| compound | symmetry | system | theory | remark | result |
|---|---|---|---|---|---|
| diffusion of the interstitial N in bulk Al3Sc | - | - | RPBE+D4 | the same calculation in r2SCAN missed its lab check | migration energy 1.06 eV |
| TaB2 | P6/mmm | Sn migration by the interstitial mechanism | optB86b-vdW on r²SCAN geometries | not checked against measurements | activation energy for migration within the (001) plane 2.10 eV; formation energy of the highest transition state for Sn migration, referenced to bulk Sn 15.22 eV; ΔE (true interstitial − most stable form, on a host atom's site) 1.30 eV; diffusion barrier between interstitial sites, excluding paths that rest on a host atom's site 3.62 eV |
| diffusion of the pair of substitutional Ti and a vacancy on Ni sites along the (110) twin boundary in MnP-type NiSi | - | - | r2SCAN meta-GGA | not checked against measurements | migration energy barrier in the [001] direction 2.42 eV; migration energy barrier in the [1-10] direction 2.59 eV; lowest-direction migration energy relative to bulk 0.17 eV; migration barrier in the easiest direction minus the bulk's, plus the segregation energy -1.17 eV |
| TiSi2 | Fddd, No. 70 | Be diffusing interstitially, axes a < b < c | RPBE on r²SCAN geometries | not checked against measurements | diffusion barrier along [110] 1.33 eV; Em (3D) 1.54 eV; formation energy of the highest transition state for Be migration, referenced to bulk Be 2.24 eV |
| TiB2 | P6/mmm, No. 191 | Ta diffusing interstitially | RPBE on r²SCAN geometries | not checked against measurements | activation energy for migration within the (001) plane 3.45 eV; Em (3D), upper bound 4.09 eV |
| Ti2AlN | P63/mmc | Fe migration by the interstitial mechanism | optB86b-vdW on r²SCAN geometries | not checked against measurements | activation energy for migration within the (001) plane 0.37 eV; Em (3D), upper bound 4.75 eV; formation energy of the highest transition state for Fe migration, referenced to bulk Fe 2.22 eV |
| alpha-quartz GeO2 | - | vanadium diffusing interstitially, path: the lowest for long-range travel along one line, charge +2 | HSE06 hybrid DFT | not checked against measurements | migration barrier 0.32 eV |
| Pd2Si | P-62m, No. 189 | Cu diffusing by the vacancy mechanism, on Pd's site, paired with a vacancy of Pd | RPBE on r²SCAN geometries | not checked against measurements; activation energies built on it missed their lab check | diffusion barrier along [001] 0.80 eV; Em (3D), upper bound 0.84 eV; peak energy of the highest impurity–vacancy exchange step, measured from the most strongly bound impurity–vacancy pair 0.73 eV |
| ZrC | Fm-3m | Na migration by the interstitial mechanism | optB86b-vdW on r²SCAN geometries | not checked against measurements | Em (3D) 1.31 eV; formation energy of the highest transition state for Na migration, referenced to bulk Na 9.01 eV |
| bixbyite Sc2O3 | - | Zr diffusing interstitially, path: the lowest for long-range travel, charge +4 | r2SCAN meta-GGA | not checked against measurements | migration barrier 2.69 eV; migration volume (positive if pressure raises the barrier) 8.2 Å^3; dE_m/dε for in-plane biaxial strain, (001) plane (ε > 0 in tension, min. over orientations) -194 meV/%; maximum ∂Em/∂ε_biax over orientations, (001) plane, tensile strain positive -51 meV/%; lowest (signed) strain coefficient of the migration energy among orientations, under uniaxial tension along [110] -88 meV/%; max. dE_m/dε over orientations (uniaxial stress ∥ [110], tensile ε > 0) 2 meV/% |
| diffusion of the pair of substitutional Pt and a vacancy on Ni sites along the Σ5 (310)[001] symmetric tilt grain boundary in CsCl-type NiAl | - | - | RPBE | not checked against measurements; a lower path may exist | migration energy barrier in the [001] direction 1.51 eV |
| CuAu-type InGaAs2 | - | Pt diffusing interstitially, an ordered alloy, path: the lowest for long-range travel, charge 0 | HSE06 hybrid DFT | not checked against measurements | migration barrier 0.66 eV |
| diffusion of the interstitial F along the Σ11 (113)[1-10] symmetric tilt grain boundary in fluorite CoSi2 | - | - | RPBE | not checked against measurements; some host atoms leave their sites in the lowest form; not relaxed in its magnetic state | migration energy barrier in the [1-10] direction 2.01 eV; lowest-direction migration energy relative to bulk 0.64 eV; migration barrier in the easiest direction minus the bulk's, plus the segregation energy -0.91 eV |
| Nb2N | P-31m, No. 162 | Ta diffusing by the vacancy mechanism, on Nb's site, paired with a vacancy of Nb | optB86b-vdW on r²SCAN geometries | not checked against measurements; activation energies built on it missed their lab check | activation energy for migration within the (001) plane 3.38 eV; Em (3D), upper bound 4.04 eV; peak energy of the highest impurity–vacancy exchange step, measured from the most strongly bound impurity–vacancy pair 3.38 eV |
| TaSi2 | P6222, No. 180 | Re diffusing interstitially | optB86b-vdW on r²SCAN geometries | not checked against measurements | Em (3D) 1.65 eV; formation energy of the highest transition state for Re migration, referenced to bulk Re 5.74 eV |
| diffusion of the pair of substitutional S and a vacancy on Cu sites along the (211) twin boundary in θ-CuAl2 | - | - | DFT (PBEsol) | not checked against measurements; the defect's lowest form includes an antisite, and might come apart; a path might leave an antisite behind; a lower path may exist | migration energy barrier in the [01-1] direction 1.28 eV; in-plane diffusion barrier normal to [01-1] 1.28 eV; lowest-direction migration energy relative to bulk 0.08 eV; migration barrier in the easiest direction minus the bulk's, plus the segregation energy -0.70 eV |
| RhAl | Pm-3m, No. 221 | Si diffusing by the vacancy mechanism, on Al's site, paired with a vacancy of Al | r2SCAN meta-GGA | not checked against measurements; activation energies built on it missed their lab check | Em (3D) 2.32 eV; peak energy of the highest impurity–vacancy exchange step, measured from the most strongly bound impurity–vacancy pair 1.76 eV |
| V2N | P-31m, No. 162 | Cd diffusing interstitially | optB86b-vdW on r²SCAN geometries | not checked against measurements | activation energy for migration within the (001) plane 1.69 eV; Em (3D) 2.60 eV; formation energy of the highest transition state for Cd migration, referenced to bulk Cd 9.01 eV |
| TaC | Fm-3m, No. 225 | Pd diffusing by the vacancy mechanism, on C's site, paired with a vacancy of C | r2SCAN meta-GGA | not checked against measurements; activation energies built on it missed their lab check | Em (3D) 3.32 eV; peak energy of the highest impurity–vacancy exchange step, measured from the most strongly bound impurity–vacancy pair 2.71 eV |
| WC | P-6m2 | Re migration by the vacancy mechanism, on W's site, paired with a vacancy of W | r2SCAN meta-GGA | not checked against measurements; activation energies built on it missed their lab check | diffusion barrier along [001] 4.19 eV; Em (3D), upper bound 4.70 eV; peak energy of the highest impurity–vacancy exchange step, measured from the most strongly bound impurity–vacancy pair 3.64 eV |
| Ru2Al3 | I4/mmm, No. 139 | Ir diffusing by the vacancy mechanism, on Ru's site, paired with a vacancy of Ru | r2SCAN meta-GGA | not checked against measurements; activation energies built on it missed their lab check | activation energy for migration within the (001) plane 3.55 eV; Em (3D), upper bound 6.91 eV; peak energy of the highest impurity–vacancy exchange step, measured from the most strongly bound impurity–vacancy pair 3.55 eV |
| diffusion of the pair of substitutional B and a vacancy on Si sites along the Σ11 (113)[1-10] symmetric tilt grain boundary in fluorite NiSi2 | - | - | RPBE | not checked against measurements | migration energy barrier in the [1-10] direction 1.16 eV; migration energy barrier in the [33-2] direction 2.51 eV |
| theta-Al2O3 | - | Mn diffusing interstitially, path: the lowest for long-range travel along one line, charge +2 | HSE06 hybrid DFT | not checked against measurements | migration barrier 0.76 eV; migration volume (positive if pressure raises the barrier) 1.0 Å^3 |
| Mo2N | I41/amd, No. 141 | Pt diffusing interstitially | RPBE on r²SCAN geometries | not checked against measurements; the host's order may not be its lowest; the perfect host can distort, which makes this less sure; a lower, disordered structure isn't counted | Em (3D) 2.06 eV; formation energy of the highest transition state for Pt migration, referenced to bulk Pt 6.03 eV |